Computed values

[transition-state theory on CCSD(T)//PBE0-D3(BJ)] gas-phase reaction MoCl4(NCMe)2 + H2 → MoHCl3(NCMe)2 + HCl, NCMe: acetonitrile (remark: not checked against measurements; oxidative addition wasn't searched): common logarithm of the pseudo-unimolecular rate constant in s⁻¹ at 200 °C with the co-reactant at 100 Pa = -10.1, common logarithm of the pseudo-unimolecular rate constant in s⁻¹ at 300 °C with the co-reactant at 100 Pa = -7.6, common logarithm of the pseudo-unimolecular rate constant in s⁻¹ at 400 °C with the co-reactant at 100 Pa = -5.8
[transition-state theory on ωB97M(2)//PBE0-D3(BJ)] gas-phase reaction Zr(OtBu)4 + H2S → Zr(OtBu)3(SH) + tBuOH (remark: not checked against measurements; the saddle lies below the separated products; the barrier from the reactants' complex may be much higher): common logarithm of the pseudo-unimolecular rate constant in s⁻¹ at 200 °C with the co-reactant at 100 Pa = -0.9, common logarithm of the pseudo-unimolecular rate constant in s⁻¹ at 300 °C with the co-reactant at 100 Pa = -0.7, common logarithm of the pseudo-unimolecular rate constant in s⁻¹ at 400 °C with the co-reactant at 100 Pa = -0.5